Calculated properties

Q: What does rev-vdW-DF2 give for CHCHCC adsorbed on Al-terminated Ni2Al3(10-11)?
A: The closest C(ads)–Al(surf) contact is 2.00 Å, the longest C-C bond length in the adsorbate is 1.47 Å and the adsorbate C–H bond length is 1.10 Å.

Task: estimate the binary-encounter-Bethe (BEB) theory on G0W0 levels//ωB97X-D3(BJ) result for gaseous Ru(CO)(N2) (name: carbonyl(dinitrogen)ruthenium) (remark: not checked against measurements).
Answer: total electron-impact ionization cross section at 8 eV 0.116 Å², total electron-impact ionization cross section at 10 eV 1.14 Å², total electron-impact ionization cross section at 12 eV 2.25 Å², total electron-impact ionization cross section at 15 eV 3.66 Å², total electron-impact ionization cross section at 20 eV 6.18 Å² and total electron-impact ionization cross section at 30 eV 9.88 Å²

Task: estimate the r2SCAN+rVV10//rev-vdW-DF2 result for the loss of one H atom from adsorbed (CH₃)₃CNH₂ to the Mo(110) surface, leaving (CH₃)₃CNH* and H*, at a bromine precoverage of 5.3 atoms per nm² (surface cell area 1.12 nm²) (remark: the same calculation in rev-vdW-DF2 missed its lab check on clean surfaces' barriers; the layer rearranges into a higher form than its reference, and a lower one may exist; any barrier to entering the layer is left out).
Answer: energy of the activated complex relative to the reactant in the gas phase 0.02 eV

Q: What does B3LYP-D4/C-PCM give for the third intermediate in the aqueous cleavage of the Si-N bond of Si(NH2)(OH)2-NH2 (a cluster model of silicon nitride) by two HF (3 further explicit waters, etchant at 1 mol/L, its parts already together, associative path; at this point: adduct)?
A: The Si(central)–N(leaving) bond length is 1.952 Å.

Task: estimate the RPBE//rev-vdW-DF2 result for the reaction Hf(CpH)(NH2)* → Hf(CpH)* + NH2* on Hf/N-terminated HfN(100) (remark: this method puts whole depositions too far uphill).
Answer: reaction energy with each species adsorbed separately 1.03 eV

Task: estimate the r2SCAN meta-GGA result for a Ga atom (bonded to 4 O; 2.35 Å from the defect) at two interstitial H from a split H2 (charge 0; as one H on metal and a hydroxyl; the metals nearest to either H are Zn at 1.6 Å, Zn at 1.9 Å, Ga at 2.3 Å, Zn at 2.5 Å and In at 2.7 Å) in a-InGaZnO (In:Ga:Zn = 3:1:2) (remark: such values missed their lab check; a learned potential made the glass; includes a lasting rearrangement of the glass).
Answer: ⁷¹Ga QCC (C_Q) -22.4 MHz and quadrupolar asymmetry 0.35

Task: estimate the binary-encounter-Bethe (BEB) theory on Hartree-Fock orbitals with an ωB97M-V threshold result for gaseous BiH3 (name: bismuth trihydride) (remark: this method missed its lab check).
Answer: maximum total ionisation cross section by electron impact 6.34 Å²

Q: What does ωB97M-V//ωB97X-D3(BJ) give for an intermediate of the gas-phase ligand exchange Pt(CH3)2(cod) + SiH2Cl2 → PtH(CH3)(cod) + SiHCl2CH3 (singlet, whose only reacting bonds are the old Pt-C and the new Pt-H; cod: 1,5-cyclooctadiene) (remark: not checked against measurements)?
A: The H(298 K) − ΣH(free reactants, 298 K) is -26.4 kJ mol⁻¹.

Q: What does r2SCAN+rVV10 give for the reaction O-H* + Sn(NMe2)4 → O-Sn(NMe2)3* + HNMe2 (first ligand exchange) on hydroxylated β-Ga₂O₃(010) bearing 5.8 terminal and 5.8 bridging OH groups per nm² (1.37 nm² supercell)?
A: The zero-point energy correction to the activation barrier from the adsorbed state is -0.08 eV, the ΔZPE‡ relative to the separated reactants is -0.06 eV, the zero-point energy correction to the adsorption energy before reaction is 0.02 eV and the zero-point contribution to the reaction energy, with reactants and products each at infinite separation is 0.01 eV.

Task: estimate the DFT (PBEsol) result for the band of the O-H stretch of OH bonded to Hf and Si (one mode per cell) at the reacting site before the step Hf-O-H* + TiCl4 → Hf-O-TiCl3* + HCl (earlier: HfCl4 binds at O-H and loses Cl as HCl, then H2O replaces the grafted group's Cl with OH, releasing HCl (three times)) on SiO₂(101) (α-cristobalite, 4.9 single silanols/nm²) (cell area 1.6 nm²) (remark: such values missed their lab check in r2SCAN+rVV10).
Answer: ω_harm 3541 cm-1

Task: estimate the LC-ωPBE-D3(BJ)/SMD//B3LYP-D4 result for the acetic acid-aided breaking of the Si-N bond in SiF₃-N(SiH₃)₂, a cluster representing silicon nitride, by water in aqueous solution (3 additional explicit H₂O, etchant at 1 mol L⁻¹, associative reaction path) (remark: this method missed its lab check).
Answer: ΔG of the reactant complex vs. separated reactants (25 °C) 30.2 kJ mol⁻¹, Gibbs free energy of the first transition state (Si-O bond formation) relative to the separated reactants at 25 °C 39.0 kJ mol⁻¹, free energy of intermediate 1 (adduct) at 25 °C with respect to the separated reactants 2.2 kJ mol⁻¹, second-intermediate free energy referenced to the free reactants (adduct, 25 °C) 2.7 kJ mol⁻¹, free energy of the H-transfer transition state TS3 relative to the isolated reactants at 25 °C 18.4 kJ mol⁻¹ and relative free energy ΔG of the adduct INT3 at 25 °C with the separated reactants as reference 4.4 kJ mol⁻¹

Task: estimate the harmonic transition-state theory on rev-vdW-DF2 result for the reaction AlCl3* → AlCl2* + Cl* on Al-terminated θ-CuAl2(001) precovered with 3.8 (Cp) per nm² (1.83 nm² cell) (remark: this method missed its lab check on clean surfaces' barriers; the surface itself rearranges; the layer rearranges into a higher form than its reference, and a lower one may exist; the search may have missed a lower arrangement of the layer; any barrier to entering the layer is left out; only an estimate, as no saddle converged; may be too fast, as any rise to the separated fragments isn't counted).
Answer: log₁₀ of the reaction probability per gas-surface collision at 300 °C, without blocking by the layer -6.5

Task: estimate the LAK on r2SCAN geometries result for an O atom (bonded to 2 Ga and 1 Zn; 2.69 Å from the defect) at interstitial H (charge -1; as H on metal; nearest metals Ga at 1.6 Å, Zn at 1.8 Å, Ga at 3.0 Å, Ga at 3.1 Å and Ga at 3.2 Å) in amorphous Ga-Zn-O with Ga:Zn = 2:1 (remark: such values missed their lab check; a learned potential made the glass; usually not the lowest form at this charge; includes a lasting rearrangement of the glass).
Answer: C_Q (e²qQ/h) of ¹⁷O 4.66 MHz

Task: estimate the optB88-vdW//rev-vdW-DF2 result for the reaction Ta(CH3O)2(NH2)* → Ta(CH3O)2* + NH2* on N-terminated ε-TaN(10-11) (remark: this method puts whole depositions too far uphill).
Answer: reaction energy with each species adsorbed separately -0.47 eV

Q: What does HSE06 hybrid DFT give for As on O's site in Zn2SnO4 [P4122] (on the 8d site with 3 Zn + 1 Sn neighbours at a mean 2.04 Å, with the pure elements as reservoirs) (remark: a lower state may be missing; an unsure finite-size correction; not checked against measurements)?
A: The formation energy at the VBM for charge state +7 is -3.92 eV.

Q: What does r2SCAN with half a core hole give for an O atom (neighbours Ga at 1.81 Å (which has 4 O), Ga at 1.97 Å (6 O), In at 2.16 Å (6 O)) in amorphous In-Ga-Zn oxide (In:Ga:Zn = 2:3:1) (defect-free, quenched sample 4, 1 eV broadening, energy scale calibrated to ZnO's measured peak) (remark: not checked against measurements; a learned potential made the glass)?
A: The maximum cross-section σ_max of the 1st of 2 O K-edge absorption peaks is 0.98 Mb and the O K-edge XANES peak height (absolute cross section, 2nd of 2 peaks) is 1.13 Mb.

Q: What does rev-vdW-DF2 give for Ir(C2H4)2(acac) adsorbed on Ir(211) precovered with 1.6 acac per nm² (1.82 nm² cell, acac: acetylacetonate) (remark: the layer has a lower arrangement that the search missed; the search may have missed a lower arrangement of the layer)?
A: The shortest Ir(adsorbate)–Ir(surface) bond length is 2.67 Å, the r_max(Ir–C), adsorbate-internal bonds is 2.19 Å, the longest C-C bond length in the adsorbate is 1.51 Å, the r_max(Ir–O), adsorbate-internal bonds is 2.16 Å and the r_max(C–O), adsorbate-internal bonds is 1.29 Å.

Q: What does ωB97M-V without VV10//ωB97X-D3(BJ) give for gaseous ScCl3(PMe3) (name: trichloro(trimethylphosphine)scandium) (remark: not checked against measurements)?
A: The isotropic static electronic polarizability is 20.6 Å^3.

Task: estimate the r2SCAN meta-GGA result for wurtzite AlN with Zn on 16.7% of the cation sites and Si on 16.7% of the cation sites ((0001) film at -1% biaxial strain, one quasi-random Al32Zn8Si8N48 cell, uniform polarization reversal through the layered hexagonal structure) (remark: not checked against measurements).
Answer: ΔEsw (switching barrier) 571.0 meV per formula unit, reaction energy of polarization switching, E_final − E_initial, without dopant rearrangement 0.2 meV per formula unit and c-axis spontaneous polarization, half the polarization change on switching 142.2 μC/cm²

Q: What does r2SCAN + T-matrix give for a vacancy on the O sublattice of tetragonal rutile stannic oxide (neutral charge state) (remark: not checked against measurements; a lower structure may have been missed; this charge state may not be the stable one)?
A: The lowest resonance frequency in phonon scattering from the phase shifts, including broad resonances is 2.0 THz.

Q: What does r2SCAN on HSE06 geometries give for substitutional Si on the Hf site paired with substitutional Mg on the Hf site (Si_Hf–Mg_Hf) in HfO₂ (hafnia) [Pca2₁] (charge -3, spin 1/2, about C1 symmetry, nucleus: O with 1 Si at 1.70 Å and 2 Hf at 2.08 to 2.23 Å, 1.7 Å from the atom with the most spin) (remark: the electron may be partly the host's own; the sign means little, as η is near 1)?
A: The e²qQ/h for ¹⁷O is -3.56 MHz.

Task: estimate the r2SCAN meta-GGA result for Mn at the Y position in bixbyite Y2O3 (on the Y site with 6 O neighbours at a mean 2.28 Å, net spin 3 μB at charge +1 and 4 μB at charge 0).
Answer: mass-weighted atomic displacement between the relaxed +1 and 0 charge states 2.93 amu^½ Å and maximum displacement of any atom between the q = +1 and q = 0 geometries 0.39 Å

Task: estimate the rev-vdW-DF2 result for an ordered monolayer of the phosphonic acid C8H19O3P (R-PO(OH)2 → RPO3H* + ½ H2, R = octyl) on bare Al(111) (remark: this kind of calculation missed its lab check).
Answer: surface coverage that minimizes the energy per molecule (out of 3.63, 4.15 and 4.84) 3.63 molecules/nm²

Task: estimate the r2SCAN-D4//ωB97X-D3(BJ) result for the gas-phase dissociative ionization e⁻ + Mn(EtCp)(OH) → Mn(EtCp)⁺ + OH + 2 e⁻ (remark: not checked against measurements).
Answer: thermochemical onset at 0 K 10.70 eV